DFT results

[r²SCAN+rVV10] K₂NiTiSe₄ (space group C2/c, #15): magnitude of CQ(Ti) = 10.9 MHz, highest nuclear quadrupole resonance frequency of titanium = 2.21 MHz
[r²SCAN] Sc₂CrRu₅B₂ (space group P4/mbm, #127): magnitude of CQ(Cr) = 2.93 MHz, highest nuclear quadrupole resonance frequency of chromium = 1.47 MHz, principal EFG component Vzz at the B site = 0.04 ×10²¹ V/m², B quadrupolar asymmetry parameter ηQ = 0.59, magnitude of CQ(B) = 0.040 MHz, highest nuclear quadrupole resonance frequency of boron = 0.021 MHz
[r²SCAN] Mn₂Ni₅Zn₂ (space group C2/m, #12): magnitude of CQ(Zn) = 7.40 MHz, highest nuclear quadrupole resonance frequency of zinc = 2.20 MHz
[r²SCAN] Ta₂VB₆ (space group P6/mmm, #191): magnitude of CQ(V) = 1.41 MHz, highest nuclear quadrupole resonance frequency of vanadium = 0.301 MHz, principal EFG component Vzz at the B site = -0.25 ×10²¹ V/m², B quadrupolar asymmetry parameter ηQ = 0.40, magnitude of CQ(B) = 0.242 MHz, highest nuclear quadrupole resonance frequency of boron = 0.124 MHz
[r²SCAN+U] Rb₄KPu₃O₁₂ (space group I4/m, #87): magnitude of CQ(K) = 0.623 MHz, highest nuclear quadrupole resonance frequency of potassium = 0.311 MHz
[r²SCAN] GdMg (space group P4/mmm, #123): magnitude of CQ(Mg) = 0.741 MHz, highest nuclear quadrupole resonance frequency of magnesium = 0.222 MHz
[r²SCAN] LaZnGa (space group P6₃/mmc, #194): magnitude of CQ(Zn) = 26.4 MHz, highest nuclear quadrupole resonance frequency of zinc = 7.92 MHz, principal EFG component Vzz at the Ga site = 1.62 ×10²¹ V/m², Ga quadrupolar asymmetry parameter ηQ = 0.00, magnitude of CQ(Ga) = 6.68 MHz, highest nuclear quadrupole resonance frequency of gallium = 3.34 MHz
[r²SCAN+rVV10] cesium dimolybdate (space group C2/m, #12): magnitude of CQ(Mo) = 1.68 MHz, highest nuclear quadrupole resonance frequency of molybdenum = 0.453 MHz
[r²SCAN] Sr₆MgRu₂O₁₂ (space group C2/m, #12): magnitude of CQ(Ru) = 16.5 MHz, highest nuclear quadrupole resonance frequency of ruthenium = 4.79 MHz
[r²SCAN+rVV10] TlAgZrTeSeS (space group P2₁/m, #11): magnitude of CQ(Zr) = 14.5 MHz, highest nuclear quadrupole resonance frequency of zirconium = 3.88 MHz, principal EFG component Vzz at the Te site = 20.1 ×10²¹ V/m², Te quadrupolar asymmetry parameter ηQ = 0.07, principal EFG component Vzz at the Se site = 11.3 ×10²¹ V/m², Se quadrupolar asymmetry parameter ηQ = 0.38
[r²SCAN+rVV10] CaAs₂I₈ (space group P1̄, #2): magnitude of CQ(As) = 70.2 MHz, highest nuclear quadrupole resonance frequency of arsenic = 38.3 MHz
[r²SCAN] RbSr(BH₄)₃ (space group Pna2₁, #33): magnitude of CQ(Sr) = 9.69 MHz, highest nuclear quadrupole resonance frequency of strontium = 1.53 MHz